First-principles data

CaLi4Sb2 [R-3m] by GGA-PBEsol => elastic Debye temperature 335.9 K
MoRuNi2 [I-4m2] by r²SCAN => volume 12.5 Å³/atom
Pb5Te3SSe [Cm] by GGA-PBEsol => shear modulus (Hill average) 27.48 GPa, Young's modulus (Hill average) 69.17 GPa, Poisson's ratio (Hill average) 0.259, longitudinal speed of sound in a polycrystal 3.193 km/s, transverse speed of sound in a polycrystal 1.822 km/s
TiNa2K2Te4 [C222], +1% equibiaxial strain in (100) by MACE-MPA-0+D3(BJ) (machine-learned potential) => energy relative to the unstrained cell 0.531 meV/atom, mean in-plane stress, positive in tension 0.223 GPa